Calculated properties

1. a Ga vacancy with added 3 H near the interface of Al2SiO5 on GaN(0001), 3.5 Å into the GaN from interface 1, the Ga face, (0001), of GaN against Al2SiO5: r2SCAN meta-GGA (remark: one site in one model; includes a wider rearrangement of the stack; not checked against measurements) passivation energy gain relative to 3 free H atoms (positive = bound), for charge +1 both with and without the added atoms 12.73 eV
2. V_Si + 3H complex near the amorphous SiO₂/amorphous InGaZnO₄ interface, a-SiO₂ side of interface 1, d = 1.8 Å: HISS (remark: one site in one model; includes a wider rearrangement of the stack; not checked against measurements) passivation energy gain relative to 3 free H atoms (positive = bound), for charge +2 both with and without the added atoms 12.61 eV, passivation energy gain relative to 3 free H atoms (positive = bound), for charge +1 both with and without the added atoms 13.14 eV, passivation energy gain relative to 3 free H atoms (positive = bound), for charge 0 both with and without the added atoms 13.41 eV, total binding energy with respect to 3 isolated H atoms (positive = stable), Fermi level at the a-InGaZnO₄ valence band edge 13.99 eV, E_bind(3 H) referenced to free atoms, positive for binding, at E_F = midgap of a-InGaZnO₄ 13.29 eV
3. a Si vacancy with added 3 H near the interface of SiO2 on 4H-SiC(11-20), 2.3 Å into the 4H-SiC from interface 1: HSE06 hybrid DFT (remark: one site in one model; the defect moves or rebonds away from this site; not checked against measurements) passivation energy gain relative to 3 free H atoms (positive = bound), for charge -1 both with and without the added atoms 11.89 eV